r²SCAN+rVV10 gives CaGeSe$_{2}$ (Pm) a formation energy of -1.25 eV per atom.